Calculated properties

cesium strontium fluoride (CsSrF3) (#221), Sr-site Sc (ScSr), 1 out of 8 by LDA (remark: doubtful: the moment doesn't fit the electron count, so bands are partly filled on this k-mesh) => computed maximum gap around the Fermi energy 5.949 eV, computed energy gap between occupied and unoccupied states 0.000 eV
Bi3SnAu3, (10-11)-cut slab, thickness t ≈ 14 Å (ordered-cell indices), Pb substitution at the outermost Bi sites by HSE => workfunction 3.72 eV